DFT results

[rev-vdW-DF2 on r2SCAN+rVV10 geometries] a-SiOCN containing 11 at.% H (Si40O40N18C10H14 cell), one N2 molecule, at one cell's bottleneck, in a ring of 8 Si, 1 C, 2 N and 5 O atoms, centred 2.14 Å from the nearest atom of the undisturbed glass, closest contact N to H 2.38 Å (remark: not checked against measurements; the glass is a bond-switching model; for the intact gas, which may also react with the glass): permeation activation energy E_P (maximum along the most favorable pathway through the glass, measured from the free gas) = 0.38 eV, bottleneck energy of the easiest diffusion path through the glass, relative to the most stable site = 0.64 eV
[r2SCAN+rVV10] vitreous SiO2, one Kr atom, at one cell's bottleneck, in a ring of 7 Si and 7 O atoms, centred 2.11 Å from the nearest atom of the undisturbed glass, closest contact Kr to O 2.77 Å (remark: not checked against measurements; a learned potential made the glass): permeation activation energy E_P (maximum along the most favorable pathway through the glass, measured from the free gas) = 1.43 eV, bottleneck energy of the easiest diffusion path through the glass, relative to the most stable site = 1.69 eV, zero-point energy correction to the permeation barrier = 0.02 eV
[r2SCAN on r2SCAN+rVV10 geometries] bridged organosilica glass (SiCOH) with 25% CH2 and 75% O bridges (simulated as Si32C16O48H32), one HF molecule, at one cell's bottleneck, in a ring of 7 Si, 1 C and 6 O atoms, centred 2 Å from the nearest atom of the undisturbed glass, closest contact H to O 1.45 Å (remark: not checked against measurements; the glass is a bond-switching model): permeation activation energy E_P (maximum along the most favorable pathway through the glass, measured from the free gas) = 0.33 eV, bottleneck energy of the easiest diffusion path through the glass, relative to the most stable site = 0.78 eV
[r2SCAN on r2SCAN+rVV10 geometries] hydrogenated amorphous silicon carbon nitride (SiCN:H) with 21 at.% H (model composition Si46N32C26H28), one NH3 molecule (remark: not checked against measurements; the glass is a bond-switching model; for the intact gas, which may also react with the glass; in some cells one of the path's saddles is unconfirmed, so the barrier may be too low, or a lower path may be missing, or counted from a lower form of the glass): median percolation barrier for permeation through 5 glass cells, each measured from the free gas = 2.13 eV, median E_a for diffusion (highest transition state on the easiest route through the glass vs. the most stable site, n = 5 cells) = 2.45 eV
[r2SCAN+rVV10] organosilicate glass (SiCOH) with two methyl groups to three Si (modelled as Si27C18O45H54), one triplet O2 molecule, at one cell's bottleneck, centred 1.9 Å from the nearest atom of the undisturbed glass, closest contact O to H 2.31 Å (remark: not checked against measurements; the glass is a bond-switching model; the search can miss sites where the gas takes an electron or reacts; the gas only turns or shifts at the saddle; the top is approximate, as no saddle converged): permeation activation energy E_P (maximum along the most favorable pathway through the glass, measured from the free gas) = 0.07 eV, bottleneck energy of the easiest diffusion path through the glass, relative to the most stable site = 0.35 eV, zero-point energy correction to the permeation barrier = 0.03 eV
[rev-vdW-DF2 on r2SCAN+rVV10 geometries] amorphous organosilicate dielectric (SiCOH) containing one -CH3 group per silicon atom (simulated as Si22C22O33H66), one HCl molecule (remark: not checked against measurements; the glass is a bond-switching model; in some cells a lower path may be missing, or the top is approximate, as no saddle converged, or one of the path's saddles is unconfirmed, so the barrier may be too low): median percolation barrier for permeation through 5 glass cells, each measured from the free gas = 0.11 eV, median E_a for diffusion (highest transition state on the easiest route through the glass vs. the most stable site, n = 5 cells) = 0.56 eV
[r2SCAN on r2SCAN+rVV10 geometries] organosilicate glass (SiCOH) with one methyl group to three Si (modelled as Si30C10O55H30), one NO molecule, at one cell's bottleneck, centred 1.45 Å from the nearest atom of the undisturbed glass, closest contact N to H 2.37 Å (remark: not checked against measurements; the glass is a bond-switching model; the search can miss sites where the gas takes an electron or reacts): permeation activation energy E_P (maximum along the most favorable pathway through the glass, measured from the free gas) = 0.57 eV
[PBE0-D3(BJ) on r2SCAN+rVV10 geometries] BPSG oxide with atomic ratios B/Si = 3/14 and P/Si = 2/14 (simulation cell Si28B6P4O75), one Cl2 molecule (remark: not checked against measurements; the glass is a bond-switching model; in some cells a lower path may be missing): median percolation barrier for permeation through 5 glass cells, each measured from the free gas = 1.52 eV, median E_a for diffusion (highest transition state on the easiest route through the glass vs. the most stable site, n = 5 cells) = 1.71 eV
[PBE0-D3(BJ) on r2SCAN+rVV10 geometries] amorphous SiOₓ with x = 1.75 (modelled as Si40O70), one H2 molecule (remark: not checked against measurements; the glass is a bond-switching model): median percolation barrier for permeation through 5 glass cells, each measured from the free gas = 0.34 eV, median E_a for diffusion (highest transition state on the easiest route through the glass vs. the most stable site, n = 5 cells) = 0.49 eV
[r2SCAN on r2SCAN+rVV10 geometries] amorphous Al2O3, one He atom, at one cell's bottleneck, in a ring of 4 Al and 4 O atoms, centred 1.82 Å from the nearest atom of the undisturbed glass, closest contact He to O 1.96 Å (remark: not checked against measurements; a learned potential made the glass): permeation activation energy E_P (maximum along the most favorable pathway through the glass, measured from the free gas) = 2.05 eV, bottleneck energy of the easiest diffusion path through the glass, relative to the most stable site = 1.94 eV
[PBE0-D3(BJ) on r2SCAN+rVV10 geometries] a-SiBCN containing 8 at.% H (Si28B24N54C8H10 cell), one He atom, at one cell's bottleneck, in a ring of 5 Si, 2 B and 7 N atoms, centred 1.64 Å from the nearest atom of the undisturbed glass, closest contact He to H 1.75 Å (remark: not checked against measurements; the glass is a bond-switching model): permeation activation energy E_P (maximum along the most favorable pathway through the glass, measured from the free gas) = 0.22 eV, bottleneck energy of the easiest diffusion path through the glass, relative to the most stable site = 0.27 eV
[rev-vdW-DF2 on r2SCAN+rVV10 geometries] vitreous ZrO2, one Kr atom, at one cell's bottleneck, in a ring of 5 Zr and 5 O atoms, centred 1.68 Å from the nearest atom of the undisturbed glass, closest contact Kr to O 2.55 Å (remark: not checked against measurements; a learned potential made the glass; bonds of the glass change; a lower path may be missing): permeation activation energy E_P (maximum along the most favorable pathway through the glass, measured from the free gas) = 6.44 eV, bottleneck energy of the easiest diffusion path through the glass, relative to the most stable site = 3.93 eV